Calculated properties

At the GFN1-xTB (tight binding) level, In3P2As [Pmm2] shows a G_VRH of 19.17 GPa, a Young's modulus (Voigt–Reuss–Hill average) of 52.18 GPa, a polycrystalline Poisson's ratio ν (Hill average) of 0.361, a Vickers hardness H_V from an empirical formula of 2.895 GPa, a longitudinal sound velocity v_l (polycrystalline) of 4.227 km s⁻¹ and a transverse wave speed c_T in a polycrystalline solid of 1.972 km s⁻¹.
According to rSCAN, CrCo2Al [Fm-3m] (-1% biaxial strain in the (001) plane) has a density of electronic states g(E) within roughly 0.2 eV on either side of the Fermi level of 0.660 states/eV per atom, a mean Fermi speed of 1.921 10⁵ m/s, a spin polarization P close to the Fermi level of 91.21 % and a largest single-site spin moment (m_max) of 1.650 Bohr magnetons.
At the HSE06 level, Ga3YCa2 [P4/mmm, #123] (remark: doubtful: it includes the strain energy of another functional's geometry) shows a formation energy from the elements of -0.49 eV atom⁻¹.
At the PBEsol level, Al3Zn2Ba [P6/mmm, #191] shows a formation energy from the elements of -0.22 eV atom⁻¹.
At the rMS-RPBEl level, Sc2S [P63/mmc, #194] (fixed Sc2Se cell) shows a density of electronic states g(E) within roughly 0.2 eV on either side of the Fermi level of 1.660 states/eV per atom.
At the SevenNet-l3i5 (machine-learned potential) level, Zn3CaMgSe5 [Imm2, #44] shows a lowest zone-centre optic mode frequency (negative when imaginary) of 37.72 cm^-1.
At the LDA level, Tl2CsI3 [P-3m1, #164] shows a lowest zone-centre optic mode frequency (negative when imaginary) of 37.81 cm^-1.
At the HSE06 level, LiSeSbS [Pm, #6] (remark: without LO-TO splitting) shows an ω_max(Γ) of 358 cm^-1.